{"compound": "4H-SiC", "system": "Cᵢ–Ga_Si", "method": "HSE06", "binding energy (positive if they attract) (Fermi level at the valence band's top) [eV]": 1.21, "binding energy (positive if they attract) (Fermi level at mid-gap) [eV]": 0.86, "binding energy (positive if they attract) (Fermi level at the conduction band's bottom) [eV]": -0.58, "binding energy (positive if they attract) (between neutral defects) [eV]": 2.20}